First-principles data

Q: What does r2SCAN give for LaRu2SiP [No. 107]?
A: The phonon-limited electrical resistivity at 300 K in the lowest-resistivity direction is 15.17 μΩ·cm, the maximum-to-minimum directional resistivity ratio is 2.74, the phonon-limited resistivity at 77 K from the Ziman formula (r2SCAN) is 3.67 μΩ·cm, the temperature coefficient of the phonon-limited resistivity at 300 K in r2SCAN is 0.38 % per K, the τ_Drude (300 K, r2SCAN) is 11.5 fs and the intraband plasma energy at the r2SCAN level is 4.02 eV.

Task: estimate the rev-vdW-DF2 result for cubic germanium telluride [No. 225].
Answer: total magnetic moment per atom 0.00 Bohr magnetons per atom